bare Mo(110) slab, reaction AlEt3 → AlEt2* + Et* (AlEt3 = triethylaluminium) at a full inhibitor layer of butanethiol (bound by BuSH → C4H9S* + ½ H2; 5.9 per nm²), less one molecule per cell,, simulation cell cross-section 1.54 nm²
functional: r²SCAN+rVV10
remark: not checked against measurements; the inhibitors move aside, over an unknown barrier
E(adsorbed products) − E(separated reactants): 0.48 eV

reaction Ru(Me-amd)2* + O* → Ru(Me-amd)* + CH3NC(CH3)(O)NCH3* on Ru(10-11), Me-amd: N,N'-dimethylacetamidinate
functional: r²SCAN+rVV10//rev-vdW-DF2
remark: this method puts whole depositions too far uphill
energy of reaction with all species adsorbed separately: 1.21 eV

non-crystalline SiO$_2$ with 4.1 surface OH groups per square nanometer, reaction [C2H3O2]* + Ru(dmbd)(CO)3 → [C2H3O2]Ru(dmbd)(CO)2* + CO (Ru(dmbd)(CO)3 = tricarbonyl(2,3-dimethylbutadiene)ruthenium) at a full inhibitor layer of acetic acid (bound by AcOH + OH* → C2H3O2* + H2O; 3.4 per nm²), less one molecule per cell,, simulation cell cross-section 1.45 nm²
functional: optB88-vdW//r²SCAN+rVV10
remark: not checked against measurements; one patch of a glass that a learned potential made; the slab has a lower form
E(adsorbed products) − E(separated reactants): 0.36 eV
reaction energy between isolated reactants and isolated products: 0.61 eV